Calculated properties

monoclinic Bi4Sn2In5 (space group P2/m) by r²SCAN+rVV10 → centroid of the occupied Sn 5p PDOS (EF = 0) -2.58 eV, Bi 6s electron count per atom (filled states) 1.8, centroid of the occupied Bi 6s PDOS (EF = 0) -10.73 eV, Bi 6p electron count per atom (filled states) 3.0, centroid of the occupied Bi 6p PDOS (EF = 0) -2.82 eV